{"formula": "HfCr2Ta3N6", "sg": "Pmm2, orthorhombic", "case": "on the lattice of HfTi2Ta3N6", "xc": "DFT-PBE", "net spin moment [Bohr magnetons per atom]": 0.45}
{"formula": "ZrFeH2", "sg": "Cmcm", "xc": "DFT-PBE", "net spin moment [Bohr magnetons per atom]": 0.00}